CaF2-type cobalt disilicide by WC → average DOS within approximately ±0.2 eV of the Fermi level 0.330 states/eV per atom, average Fermi velocity 7.737 10⁵ m/s
MoSi2-type Hf₂Cu by LDA → average DOS within approximately ±0.2 eV of the Fermi level 0.493 states/eV per atom, average Fermi velocity 4.416 10⁵ m/s
RhCo₄ [Immm, No. 71], (010) slab, d_slab = 5.2 Å by PBEsol → average DOS within approximately ±0.2 eV of the Fermi level 1.668 states/eV per atom, electron spin polarization in an energy window around E_F -64.71 %, maximum local spin moment 1.859 Bohr magnetons
Fe3CoPdNi [Amm2], (010) surface, 5.5 Å film by PBEsol (remark: doubtful) → average DOS within approximately ±0.2 eV of the Fermi level 1.107 states/eV per atom, electron spin polarization in an energy window around E_F -62.44 %
L12 CuAu₃ by PBE+D3 (remark: doubtful) → average DOS within approximately ±0.2 eV of the Fermi level 0.241 states/eV per atom
Mn₂Fe₃, thin (001)-oriented layer, roughly 13 Å in thickness, a {310} face of the cubic parent, outermost manganese substituted with titanium by r2SCAN (remark: doubtful) → average DOS within approximately ±0.2 eV of the Fermi level 0.826 states/eV per atom, electron spin polarization in an energy window around E_F 27.09 %, maximum local spin moment 2.486 Bohr magnetons
Ta₃Br₈ [P3̄m1, No. 164], ultrathin sheet, 2L by PBE+D3(BJ) → average DOS within approximately ±0.2 eV of the Fermi level 0.478 states/eV per atom
RuIr [P4/mmm, No. 123], (110) slab, d_slab = 9.6 Å by PBE → average DOS within approximately ±0.2 eV of the Fermi level 1.331 states/eV per atom
PtAl, thin (110)-oriented layer, thickness ≈ 13 Å, Mn substituted for the outermost Al by PBE+rVV10L → average DOS within approximately ±0.2 eV of the Fermi level 0.488 states/eV per atom, electron spin polarization in an energy window around E_F -5.40 %, maximum local spin moment 3.936 Bohr magnetons
L12 TiZn₃ [Pm3̄m, No. 221], (111) slab, d_slab = 8.9 Å by WC → average DOS within approximately ±0.2 eV of the Fermi level 0.847 states/eV per atom
ZrMoSi [Fmmm, No. 69], (110) slab, d_slab = 4.4 Å by PBE → average DOS within approximately ±0.2 eV of the Fermi level 0.938 states/eV per atom
Hf₂ZrTiN₄ [C2/m, No. 12], (010) slab, d_slab = 7.9 Å by r2SCAN → average DOS within approximately ±0.2 eV of the Fermi level 0.499 states/eV per atom
W₅Mo₂ [Fmmm, No. 69], (100) slab, d_slab = 4.7 Å by r2SCAN → average DOS within approximately ±0.2 eV of the Fermi level 0.825 states/eV per atom
Nb₂VCN₂ [I4/mmm, No. 139] by PW91 → average DOS within approximately ±0.2 eV of the Fermi level 0.570 states/eV per atom
MnFeB₂ [Pmc2₁, No. 26] by PBE → average DOS within approximately ±0.2 eV of the Fermi level 0.470 states/eV per atom, electron spin polarization in an energy window around E_F -57.05 %, maximum local spin moment 1.944 Bohr magnetons
SrAg₂ [Imma, No. 74] by PBE+D3(BJ) → average DOS within approximately ±0.2 eV of the Fermi level 0.357 states/eV per atom